First-principles data

r2SCAN-L gives the hafnium tantalum titanium nitride Hf₂TaTi₃N₆ [R32] (remark: doubtful: it includes the strain energy of another functional's geometry) an E_form of -1.68 eV atom⁻¹. PBEsol predicts that MgZn3Se4 [Pm] has an atomic volume of 23.3 Å³/atom. r2SCAN predicts that IrB (iridium monoboride) [Pnma] (remark: doubtful: it includes the strain energy of another functional's geometry) has an E_form of -0.24 eV atom⁻¹. MACE-MPA-0 (machine-learned potential) predicts that K2TlAsCl6 [R3] (-0.8% biaxial strain in the (11-20) plane) (remark: without LO-TO splitting) has a highest-frequency Γ mode without LO–TO splitting of 249 cm^-1. HSE06 predicts that Sn₅SSe₃Te [R3m] has a theoretical minimum vertical band gap of 0.338 eV. r2SCAN+rVV10 gives the tantalum tungsten molybdenum selenide Ta₂WMoSe₈ [P3m1] a DOS within ~0.4 eV of E_F of 0.338 states/eV per atom. r2SCAN gives Na2Pd3O4 [Immm] (-1% uniaxial strain along [001]) (remark: without LO-TO splitting) a highest-frequency Γ mode without LO–TO splitting of 576 cm^-1. HSE06 gives the zinc chromium fluoride ZnCrF₆ [R3̄] (ε_[0001] = -2.4%, uniaxial) a maximum site-projected spin moment of 1.733 μ_B, an elastic strain energy of 1.450 meV/atom and an axial stress under uniaxial loading (tensile positive) of -1.461 GPa. r2SCAN+D4 gives SiO₂ (silicon(IV) oxide) [P6₃22] ([112̄0], [11̄00] shear strain component = +2.25%) an elastic strain energy of -0.013 meV/atom and a shear stress of 0.612 GPa. r2SCAN+rVV10 predicts that the cadmium tin sulfide CdSnS₂ [P6₃mc] has an E_form of -0.57 eV atom⁻¹. r2SCAN predicts that the Ca-Ni-Au-In compound Ca₂NiAuIn₄ [Amm2] (remark: without LO-TO splitting) has a highest-frequency Γ mode without LO–TO splitting of 190 cm^-1. PBEsol gives the Ni-Pd-Ag compound Ni₅Pd₃Ag₂ [C2] (remark: doubtful: it relaxed to a cell whose proportions differ from the given one's by over 8%) a net spin moment of 0.37 μB/atom. PET-MAD-S 1.6+D3(BJ) (machine-learned potential) predicts that the yttrium scandium indium nitride Y₂ScInN₄ [Cmmm] has an atomic volume of 13.3 Å³/atom. MS0 predicts that GeSn₂SiO₈ [Cmm2] has a theoretical E_gap of 2.15 eV. r2SCAN+SOC gives the Ta-Mo-Rh compound Ta₃Mo₂Rh [P4/mmm] an atomic volume of 16.4 Å³/atom. MACE-MPA-0 (machine-learned potential) predicts that ordered NiSn₁.₂₅Ge₀.₇₅ [P4̄3m] has a Hill-averaged shear modulus G_H of 28.29 GPa, a VRH Young's modulus of 76.48 GPa, a maximum zone-centre vibrational frequency of the computational cell of 201.2 cm^-1, a mixing energy relative to NiSn₂ and NiGe₂ in the Fm3̄m structure of 24.33 meV/atom, a Poisson's ratio (Hill) of 0.352 and a polycrystalline longitudinal sound velocity of 4.032 km s⁻¹. PBEsol predicts that Pb₆HgSTe₆ [R3m] (remark: without LO-TO splitting) has a highest-frequency Γ mode without LO–TO splitting of 183 cm^-1. PBEsol gives Ti₂SSeTe₂ [Imm2] an atomic volume of 24.1 Å³/atom. rSCAN predicts that CrB₂ (chromium diboride) [R3̄m] has a DOS within ~0.2 eV of E_F of 0.375 states/eV per atom. HSE06 predicts that the scandium hafnium ruthenium silicide Sc₂HfRu₃Si₃ [Amm2] has a DOS within ~0.2 eV of E_F of 0.186 states/eV per atom. LDA predicts that the V-Ni-Zn compound V₄NiZn [P4/mmm] (remark: doubtful: it includes the strain energy of another functional's geometry) has an E_form of -0.06 eV atom⁻¹. PET-OMAD-S (machine-learned potential) predicts that CuInTe2 [I-42d] (remark: without LO-TO splitting) has a highest-frequency Γ mode without LO–TO splitting of 182 cm^-1. r2SCAN gives B₃P₂Bi [P3m1] (in the unit cell of B₃P₂Sb) a DOS within ~0.4 eV of E_F of 0.075 states/eV per atom. PET-OMat-S (machine-learned potential) gives ScAu4Zn [P-1] an atomic volume of 17.9 Å³/atom.